DFT results

Within EV93, YV4Fe8 (I4/mmm) (remark: doubtful) is found to have an electronic DOS in a window of about ±0.4 eV centered on the Fermi energy of 1.018 states/eV per atom, a spin polarisation of the electronic states near the Fermi level of -2.12 % and a maximum local spin moment of 1.779 Bohr magnetons.